Calculated properties

Q: What does DFT (LDA) give for an atomically thin sheet of BiSb₃Se₂Te₄ [Cm] (1 layer) (remark: doubtful: it includes the strain energy of another functional's geometry)?
A: The energy of formation is -0.1 eV/atom.

In the lab, Ga2O3 (C2/m) shows a formation enthalpy of -1100 kJ/mol (298 K).
Task: estimate the WC result for Ga2O3 [Ia-3] (remark: doubtful: it includes the strain energy of another functional's geometry).
Answer: energy of formation -1.9 eV/atom

Task: estimate the TPSS result for Ti3PdSi4 [Pm] (remark: doubtful: it includes the strain energy of another functional's geometry).
Answer: energy of formation -0.6 eV/atom

Q: What does DFT-PBE give for ordered Sn₀.₅Ge₀.₅Te₀.₅Se₀.₅ [Cm]?
A: The energy of formation is -0.3 eV/atom.

Q: What does PET-OMat-S (machine-learned potential) give for oP10-CrB₄?
A: The energy of formation is -0.3 eV/atom.

Task: estimate the DFT-PBE result for PtSnSSe₃ [Pm] (remark: doubtful: it includes the strain energy of another functional's geometry).
Answer: energy of formation -0.4 eV/atom

Task: estimate the DFT-PBEsol result for NbTiCN [I-4m2] (remark: doubtful: it includes the strain energy of another functional's geometry).
Answer: energy of formation -1.3 eV/atom

Q: What does PET-MAD-S 1.6 (machine-learned potential) give for ordered In₀.₅Sc₀.₅N [Pmmn]?
A: The energy of formation is -1.1 eV/atom.

Q: What does MACE-MPA-0 (machine-learned potential) give for ordered Mg₀.₅Hg₀.₅Se [P3m1]?
A: The energy of formation is -0.7 eV/atom.

Q: What does DFT (LDA) give for an atomically thin sheet of SnTiSe₄ [C2/m] (1 layer) (remark: doubtful: it includes the strain energy of another functional's geometry)?
A: The energy of formation is -0.6 eV/atom.

As measured, ZnS (sphalerite, F-43m) has a formation enthalpy of -205.98 kJ/mol (298.15 K).
Task: estimate the DFT-PBEsol result for wurtzite ZnS.
Answer: energy of formation -0.8 eV/atom

Q: What does PET-OMAD-S (machine-learned potential) give for Ba₆BiAgN₂ [P-6m2]?
A: The energy of formation is -0.6 eV/atom.

Task: estimate the revPBE result for Pt₃IrGeSi₃ [Pm] (remark: doubtful: it includes the strain energy of another functional's geometry).
Answer: energy of formation -0.6 eV/atom

Q: What does PET-MAD-S 1.6 (machine-learned potential) give for a sheet of W3NbSe2Te6 [Pm] (1 layer) (remark: doubtful: it includes the strain energy of another functional's geometry)?
A: The energy of formation is -0.3 eV/atom.

Q: What does rVV10 give for an atomically thin sheet of GeBi₂Te₄ [R3m] (1 layer) (remark: doubtful: it includes the strain energy of another functional's geometry)?
A: The energy of formation is -0.1 eV/atom.

Task: estimate the DFT (LDA) result for ordered ZnS₀.₂Se₀.₄Te₀.₄ [Cm] (remark: doubtful: it includes the strain energy of another functional's geometry).
Answer: energy of formation -0.5 eV/atom

Q: What does DFT-PBE give for Au₃Pt₃WMo [I4mm]?
A: The energy of formation is 0.3 eV/atom.

Task: estimate the DFT-PBEsol result for SnK₄I₆ [Pbam].
Answer: energy of formation -1.4 eV/atom

Task: estimate the DFT-PBE result for ordered W₀.₇₅Mo₀.₂₅ [Cmmm] (remark: doubtful: it includes the strain energy of another functional's geometry).
Answer: energy of formation 0.0 eV/atom

Task: estimate the MACE-MPA-0 (machine-learned potential) result for ScNbSiGe [Pmc21].
Answer: energy of formation -0.6 eV/atom

Q: What does WC give for Nb₅HfN₆ [P-6m2]?
A: The energy of formation is -1.4 eV/atom.

Q: What does DFT-PBEsol give for NiCo₂Mo₂ [I4/mmm]?
A: The energy of formation is 0.1 eV/atom.

Task: estimate the DFT-PBEsol result for ordered In₀.₂₅Ga₀.₇₅As [Cm] (remark: doubtful: it includes the strain energy of another functional's geometry).
Answer: energy of formation -0.3 eV/atom

Q: What does PBE+D3(BJ) give for an atomically thin sheet of CuBr₂ [C2/m] (1 layer)?
A: The energy of formation is -0.4 eV/atom.

Task: estimate the SevenNet-l3i5 (machine-learned potential) result for ordered In₀.₄Ga₀.₄Al₀.₂As [Cm].
Answer: energy of formation -0.3 eV/atom

Q: What does PET-OMat-S (machine-learned potential) give for CuPt-ordered InGaP2 [R3m]?
A: The energy of formation is -0.3 eV/atom.

Task: estimate the MACE-MPA-0 (machine-learned potential) result for an atomically thin sheet of Nb₂PdS₃Se₃ [Cm] (1 layer) (remark: doubtful: it includes the strain energy of another functional's geometry).
Answer: energy of formation -0.8 eV/atom

Q: What does RPBE give for ScLaY₂Si₄O₁₄ [C2] (remark: doubtful: it includes the strain energy of another functional's geometry)?
A: The energy of formation is -3.0 eV/atom.

Task: estimate the DFT-PBEsol result for Ti₂HfN₃ [I4/mmm] (remark: doubtful: it includes the strain energy of another functional's geometry).
Answer: energy of formation -2.1 eV/atom

Task: estimate the DFT (LDA) result for SnSi7C8 [F-43m].
Answer: energy of formation -0.1 eV/atom

Task: estimate the PW91 result for Cr4MnVO8 [F-43m] (remark: not the ground state).
Answer: energy of formation -1.9 eV/atom

In experiments on Al2O3 (corundum, R-3c), the formation enthalpy is -1675.7 kJ/mol (single crystal, 298.15 K, combustion calorimetry).
Q: What does DFT (LDA) give for theta-Al2O3 [C2/m] (remark: doubtful: it includes the strain energy of another functional's geometry)?
A: The energy of formation is -3.4 eV/atom.